Computed values

CH₃C(C)CH(a) → CH₃CCH(a) + C(a), NiAl(110), Al/Ni termination by rev-vdW-DF2 => C–C distance at the transition state (breaking bond) 2.03 Å, rigid-slab imaginary frequency at the first-order saddle point, given as a positive number 324 1/cm, net atomic Bader charges summed over the adsorbate in the transition state -2.69 e, ZPE correction to E_a,fwd -0.07 eV
cyclo[CCCH₂CH₂CH(O)CCHCH₂]* → CCHCH₂CCCH₂CH₂CHO* on Ir(211) by rev-vdW-DF2 => C–C distance at the transition state (breaking bond) 2.10 Å, rigid-slab imaginary frequency at the first-order saddle point, given as a positive number 485 1/cm, net atomic Bader charges summed over the adsorbate in the transition state -0.87 e, ZPE correction to E_a,fwd -0.08 eV
CCCC* → 2 C2* on Al/Sc-terminated Al₃Sc(111) by rev-vdW-DF2 => C–C distance at the transition state (breaking bond) 1.92 Å, rigid-slab imaginary frequency at the first-order saddle point, given as a positive number 373 1/cm, ZPE correction to E_a,fwd -0.06 eV
scission of chemisorbed CH₂C(CH)CH into adsorbed CH₂CCH and adsorbed CH on CsCl-type RuSi(110) with Ru/Si termination by rev-vdW-DF2 => C–C distance at the transition state (breaking bond) 2.05 Å, rigid-slab imaginary frequency at the first-order saddle point, given as a positive number 477 1/cm, net atomic Bader charges summed over the adsorbate in the transition state -1.88 e, ZPE correction to E_a,fwd -0.07 eV